the aqueous cleavage of the Al-N bond of AlF2(H2O)-NHAl(OH)2(H2O) (a cluster model of AlN) by H2O2 (keeping its O-O bond) (3 additional explicit H₂O, etchant at 1 mol L⁻¹, path starting with binding of the new group at the metal center) was studied in r2SCAN-D4/SMD//B3LYP-D4 (remark: this method missed its lab check; the metal has fewer neighbors than in many solids, so may react far more easily than its film; the metal may hold too few waters; ωB97M-V's barriers on metals are below measured ones; forms with a further bridge, which can be much lower, were left out), where its ΔG‡ at 25 °C (maximum rise in G from the reactants or any prior minimum) equals 58.8 kJ/mol and its log10 of the pseudo-first-order Eyring rate constant per bond in s⁻¹ at 25 °C and 1 mol/L etchant equals 2.5.